1. Ca2Sb in P4/nmm: r²SCAN+rVV10 total spin magnetization with SOC 0.98 μB per formula unit
2. Cr3O24Ta8 in Imm2: r²SCAN+U total spin magnetization with SOC 9.97 μB per formula unit
3. AlMn3Te6 in Pm: r²SCAN+rVV10 total spin magnetization with SOC 12.10 μB per formula unit
4. Cs2HgPu3O12 in P-1: r²SCAN+U total spin magnetization with SOC 3.80 μB per formula unit